Simulation summary

r²SCAN gives a Ta3Zr/HfSiO4 gate stack (remark: a learned potential made the glass) a vacuum WF of the gate electrode with the dielectric removed of 3.435 eV and a work of separation W_sep without relaxation of 2.509 J/m^2.